Computed values

Task: estimate the HSE06 result for the (20-1) surface of O14 Pt1 Si2 Sr8 [C2] (O termination above SiO, from the bulk band edges).
Answer: E_vac − E_CBM 1.82 eV

Task: estimate the DD-RSH-CAM result for a F_i center in Bi4 F13 K1 [I-4].
Answer: (+1/0) charge transition level above the VBM 2.36 eV, (+1/0) charge transition level below the CBM 6.28 eV, (0/-1) charge transition level above the VBM 2.81 eV and (0/-1) charge transition level below the CBM 5.84 eV

Task: estimate the r2SCAN result for the (001) surface of MnGaAl [P42/mmc] (ending in half a plane of Mn over GaAl).
Answer: sphere-integrated magnetic moment of the topmost manganese atoms 3.82 Bohr magnetons

Q: What does r2SCAN with HSE06 band edges give for a Pm_Cd center in ordered Cd0.5Zn0.5S [Pna21] (in the growth that favours it most)?
A: The defect formation energy at mid-gap is 0.61 eV.

Q: What does HSE06 give for the (0001) surface of Ge1 In1 S3 [P-31m] (3 S termination above Ge, from the bulk band edges)?
A: The E_vac − E_CBM is 4.72 eV.

Q: What does r2SCAN+rVV10 give for the (100) surface of ordered In0.75Ga0.25Sb [P-43m] (a half layer of In termination above 2 Sb)?
A: The half the trace of the surface stress tensor (tensile positive) is 0.5 N/m.

Task: estimate the r2SCAN result for an Al_Y-O_i pair in C-type yttrium sesquioxide.
Answer: E_bind ((Al_Y–O_i)•• formed from Al_Y• + O_i•, > 0 is attractive) 0.85 eV, E_bind ((Al_Y–O_i)× formed from Al_Y× + O_i×, > 0 is attractive) 0.82 eV and E_bind ((Al_Y–O_i)′′ formed from Al_Y× + O_i′′, > 0 is attractive) 0.07 eV

Q: What does r2SCAN give for the (10-10) surface of Ce1 In1 Zn1 [P63/mmc] (a half layer of Ce termination above ZnIn)?
A: The surface energy per unit area is 1.27 J/m2.

Q: What does r2SCAN give for P on Si's site next to a vacancy of Ge in zinc-blende SiGe [F-43m] (an ordered alloy) (remark: P_Si–v_Ge(0) can rearrange into a lower defect; P_Si–v_Ge(-1) can rearrange into a lower defect)?
A: The (0/-1) charge transition level above the VBM is 0.23 eV.

Q: What does r2SCAN with HSE06 band edges give for a Ce_In center in IGZO [R3m] (in the growth that favours it most) (remark: further charges may be stable)?
A: The defect formation energy at mid-gap is -0.29 eV.

Task: estimate the r2SCAN+rVV10 result for the (100) surface of chromium difluoride dioxide [P21/c] (O termination above O and Cr, from the bulk band edges).
Answer: E_vac − E_VBM 9.15 eV

Task: estimate the r2SCAN with HSE06 band edges result for a V_Rb center in monoclinic rubidium tantalate (site 4g at 0 0.23 0, in the growth that favours it most).
Answer: E_form at the VBM (q = +2) -0.15 eV and E_form at the VBM (q = -1) 2.79 eV

Q: What does HSE06 give for the (210) surface of Be1 Cd3 Se4 [P-43m] (a half layer of Cd termination above Se, from the bulk band edges)?
A: The E_vac − E_CBM is 4.21 eV.

Q: What does r2SCAN+rVV10 give for a configurationally random alloy of Mo0.744W0.256S2 [R3m]?
A: The E_form is -0.97 eV/atom.

Q: What does r2SCAN with HSE06 band edges give for a Cr_Sc center in monoclinic wolframite scandium orthoniobate (in the growth that favours it most)?
A: The E_form at the VBM (q = +3) is -4.77 eV, the E_form at the VBM (q = +2) is -3.48 eV, the E_form at the VBM (q = +1) is -1.90 eV, the E_form at the VBM (q = 0) is 0.02 eV, the E_form at the VBM (q = -1) is 4.40 eV and the E_form at the VBM (q = -2) is 9.04 eV.

Q: What does r2SCAN give for the (001) surface of As6 Ba1 Pt4 [C2/c] (a half layer of BaPt2 termination above As, from the bulk band edges)?
A: The E_vac − E_CBM is 3.48 eV.